When ScZrGe (I4/mmm) is calculated with r2SCAN meta-GGA, the mean atomic volume is 20.0 Å³ per atom.

When Na2MgMn2O6 (C2/m) is calculated with r²SCAN+U, the mean atomic volume is 10.8 Å³ per atom.

When Mg2Co2In (P4/mbm) is calculated with r2SCAN meta-GGA, the mean atomic volume is 16.9 Å³ per atom.

We ran r2SCAN meta-GGA on tetragonal NbPt5Ti4 (P4/mmm) and found that its mean atomic volume is 15.5 Å³ per atom.

We ran r2SCAN meta-GGA on rhombohedral BiSc2Se (R3m) and found that its mean atomic volume is 23.7 Å³ per atom.

We ran r2SCAN meta-GGA on ScNb3Ru4 (Pmmm) and found that its mean atomic volume is 15.9 Å³ per atom.

When tetragonal Cs2F6Ru (I4/mmm) is calculated with r2SCAN meta-GGA, the mean atomic volume is 20.5 Å³ per atom.

When NaPb2VF8 (P-1) is calculated with r²SCAN+U, the mean atomic volume is 14.8 Å³ per atom.

When MgNi9In2 (R-3m) is calculated with r2SCAN meta-GGA, the mean atomic volume is 13.0 Å³ per atom.

We ran r2SCAN meta-GGA on monoclinic GaPtRh3 (C2/c) and found that its mean atomic volume is 14.1 Å³ per atom.

When orthorhombic CuGd2S4Tl (Cmcm) is calculated with r2SCAN meta-GGA, the mean atomic volume is 23.5 Å³ per atom.

When orthorhombic AgIn2SbTe2 (Cmc2_1) is calculated with r²SCAN+rVV10, the mean atomic volume is 34.2 Å³ per atom.

We ran r²SCAN+rVV10 on CaYAuTe3 (P21/m) and found that its mean atomic volume is 29.3 Å³ per atom.

We ran r2SCAN meta-GGA on tetragonal Ag5AlZn4 (P4/mmm) and found that its mean atomic volume is 15.6 Å³ per atom.

We ran r²SCAN+rVV10 on orthorhombic As2Ba3Pd2 (Immm) and found that its mean atomic volume is 28.9 Å³ per atom.

When tetragonal Ag3AlIn4Sr2 (P-4m2) is calculated with r2SCAN meta-GGA, the mean atomic volume is 25.2 Å³ per atom.